Simulation summary

formula & symmetry & case & method & remark & result \\
\hline
NaCu$_{3}$Te$_{2}$ (10$\bar{1}$4) surface & R3m & - & r2SCAN+rVV10 & may be polar & surface energy γ 0.4 J/m2 \\
RaAg$_{2}$Au$_{3}$ & Cmmm & NM calculation & DFT (r2SCAN) & - & enthalpy of formation -0.4 eV/atom \\
LaCoNiIr$_{3}$ & P$\bar{6}$m2 & double counting: fixed, bands: pbesol, kelvin: 600 & PBEsol+DMFT at 600 K with a fixed double counting, paramagnetic & - & DMFT-calculated electronic gap of the paramagnet 0.0 eV; mass enhancement m*/m from DFT+DMFT 1.44; γ$_{DMFT}$ per f.u. 21.9 mJ/(mol K²); maximum single-axis long-lived local moment of the paramagnetic phase from DMFT 0.61 μB; largest instantaneous local magnetic moment along one axis from DMFT 1.59 μB \\
MnAlB$_{3}$O$_{7}$ & Cmme & - & r2SCAN+U & - & maximum local magnetic moment 4.50 μB; μ$_{0M}$ 0.00 T; energetic preference for ferromagnetism over the lowest-lying alternative ordering -2 meV per magnetic atom \\
Ba2Zn11Mn2As2Te6Se6 & P-4m2 & - & r2SCAN+rVV10 & - & shear modulus 26 GPa; E 68 GPa \\
spinel ZnAl$_{2}$S$_{4}$ & - & - & DFT (r2SCAN) & - & enthalpy of formation -1.2 eV/atom \\
Bi4TeS5 & C2/m & - & r2SCAN+rVV10 & - & volume 30 A^3/atom \\
CrSn2O6 & P-31m & - & r2SCAN+U+rVV10 & - & ρ 6.49 g/cm³; energy relative to the most stable decomposition products 227 meV per atom; DOS at the Fermi level 0.27 per eV per atom \\
CuRu$_{2}$OI$_{6}$ & P2/m & - & r2SCAN+rVV10 & - & ρ 5.89 g/cm³; energy relative to the most stable decomposition products 97 meV per atom; atomisation energy per atom 3.13 eV/atom; DOS at the Fermi level 0.42 per eV per atom \\
BaBiMnFeO$_{5}$ & P4/nmm & - & DFT (r2SCAN) & - & energetic preference for ferromagnetism over the lowest-lying alternative ordering -307 meV per magnetic atom \\
GeMoO$_{4}$ & P2/c & - & DFT (r2SCAN) & - & ρ 6.42 g/cm³; energy relative to the most stable decomposition products 61 meV per atom; atomisation energy per atom 5.38 eV/atom \\
Mg$_{3}$SeO$_{6}$ & R$\bar{3}$ & - & DFT (r2SCAN) & - & volume 10 A^3/atom \\